Computed values

bare Co(0001), reaction BCl3 → BCl2* + Cl* (dissociative adsorption), 0.84 nm² cell | rev-vdW-DF2//r2SCAN+rVV10 (remark: r2SCAN+rVV10 missed its lab check on barriers) | activation energy with respect to the adsorbed reactant 0.05 eV | apparent activation energy (TS relative to the separated reactants) -1.20 eV | reverse activation energy 0.56 eV | overall activation energy, largest rise from any state to a later one 0.05 eV
hydroxylated In2O3 (bixbyite) (111), 3.4 bridging OH/nm^2, reaction O-H* + GaCl3 → O-GaCl2* + HCl (first ligand exchange), 1.78 nm² cell | RPBE//r2SCAN+rVV10 (remark: r2SCAN+rVV10 missed its lab check on barriers; other bonds change too; the saddle covers only part of the step) | activation energy with respect to the adsorbed reactant 1.40 eV | apparent activation energy (TS relative to the separated reactants) 0.18 eV | Ea,rev (from an intermediate) 1.32 eV | ΔE‡_overall, largest rise from any state to a subsequent one, desorption step included 1.40 eV
otherwise H-covered Ge(001)-2×1, reaction I* + H* → HI(g) (recombinative desorption) at facing atoms of two dimer rows (Ge-I and Sn-H), 2.56 nm² cell | RPBE//r2SCAN+rVV10 (remark: r2SCAN+rVV10 missed its lab check on barriers; a spin crossing wasn't calculated; its electronic state is in doubt; no saddle was found) | forward reaction barrier, Ea,fwd 1.80 eV | ΔE‡_overall, largest rise from any state to a subsequent one, desorption step included 1.87 eV
otherwise H-covered Si(110), reaction SiHCl3(g) → SiHCl2* + Cl* (dissociative adsorption) at two top atoms that face each other across a trough (bare Si and bare Si), 1.25 nm² cell | HSE06-D3(BJ)//r2SCAN+rVV10 (remark: r2SCAN+rVV10 missed its lab check on barriers) | activation energy with respect to the adsorbed reactant 0.28 eV | apparent activation energy (TS relative to the separated reactants) -0.17 eV | reverse activation energy 2.26 eV | overall activation energy, largest rise from any state to a later one 0.28 eV
trimethylsilylated amorphous SiO2 (2.1 OSi(CH3)3 nm⁻², 2.1 OH nm⁻²), etch step (*O)3Si(OSi(CH3)3) + HF(g) + NH3(g) → (*O)2SiF(OSi(CH3)3) + *OH + NH3(g) (HF breaking the Si-O back bond, with NH3 as the proton's relay), at the Si that starts bonded to O at 1.59, O at 1.61, O at 1.65 and O at 1.65 Å, whose 1.61 Å bond breaks, 1.45 nm² cell | HSE06-D3(BJ)//r2SCAN+rVV10 (remark: r2SCAN+rVV10 missed its lab check on barriers; one patch of a glass that a learned potential made; one site of one small amorphous model) | reaction barrier measured from the adsorbed initial state 0.96 eV | E(TS) − E(separated reactants) -0.44 eV | activation energy of the reverse reaction starting from the adsorbed products 0.27 eV
Ge(100)-(2×1), with one H on each dimer atom, reaction Ge-H* + WF6 → Ge-F* + WHF5 (ligand's swap with surface hydrogen), 1.28 nm² cell | r2SCAN+rVV10 (remark: not checked against measurements; a higher saddle may lie on the way) | activation energy with respect to the adsorbed reactant 0.97 eV | apparent activation energy (TS relative to the separated reactants) 0.62 eV | reverse reaction barrier relative to the adsorbed product state 0.21 eV | ΔE‡_overall, largest rise from any state to a subsequent one, desorption step included 1.64 eV
clean In0.5Ga0.5As(110) surface, etch step CH3F(g) → CH3 (on 1 As) + F (on 1 Ga) (CH3F breaking its C-F bond), 1.46 nm² cell | r2SCAN+rVV10 (remark: not checked against measurements; the alloy is an ordered stand-in) | reaction barrier measured from the adsorbed initial state 0.65 eV | E(TS) − E(separated reactants) 0.17 eV | reverse activation energy 1.71 eV
LaF3(0001), ligand transfer F* + MoO2Cl2 → Cl* + MoO2FCl, which hands Cl to a top La atom (originally bonded to 9 F), 1.33 nm² cell | RPBE//r2SCAN+rVV10 (remark: r2SCAN+rVV10 missed its lab check on barriers; a higher saddle may lie on the way; a lower path may exist) | reaction barrier with respect to the adsorbed reactant 0.27 eV | energy of the transition state relative to the isolated reactants 0.35 eV
unpassivated monoclinic HfO2(-111) surface, reaction SiCl3* → SiCl2* + Cl* (further dissociation; following Si2Cl6 → SiCl3* + SiCl3*; the grafted Si is bonded to one O of the surface; SiCl3 = trichlorosilyl), 1.31 nm² cell | r2SCAN+rVV10 (remark: not checked against measurements) | forward reaction barrier, Ea,fwd 0.80 eV | reverse activation energy 0.86 eV
(0001) face of β-Si3N4 bearing 6.0 NH2 and 6.0 NH per 100 Å², reaction N-Ta(NMe2)4* + N2H4 → N-Ta(NMe2)3(NHNH2)* + HNMe2 (co-reactant's ligand exchange; following N-H* + Ta(NMe2)5 → N-Ta(NMe2)4* + HNMe2; the grafted Ta is bonded to one NH of the surface), 1.50 nm² cell | HSE06-D3(BJ)//r2SCAN+rVV10 (remark: r2SCAN+rVV10 missed its lab check on barriers; a higher saddle may lie on the way) | ΔE‡ relative to the adsorbed reactants 1.42 eV | ΔE‡ relative to separated reactants 0.89 eV | reverse barrier height measured from the adsorbed product state 0.48 eV | effective activation barrier E_eff (maximum height of any state above any preceding state, desorption included) 1.42 eV
bare wurtzite ZnO(10-10), reaction MeOH → OMe* + H* (dissociative adsorption), 1.34 nm² cell | RPBE//r2SCAN+rVV10 (remark: r2SCAN+rVV10 missed its lab check on barriers) | activation energy with respect to the adsorbed reactant 0.56 eV | apparent activation energy (TS relative to the separated reactants) -0.13 eV | reverse activation energy 0.19 eV
clean Si(001)-2x1 surface whose first and second atomic layers are Ge, reaction SiH3CH3(g) → SiH2CH3* + H* (dissociative adsorption) at the two atoms of one dimer (bare Ge and bare Ge), 2.36 nm² cell | HSE06-D3(BJ)//r2SCAN+rVV10 (remark: r2SCAN+rVV10 missed its lab check on barriers; a lower path may exist) | activation energy with respect to the adsorbed reactant 0.70 eV | apparent activation energy (TS relative to the separated reactants) 0.13 eV | reverse activation energy 1.81 eV | overall activation energy, largest rise from any state to a later one 0.70 eV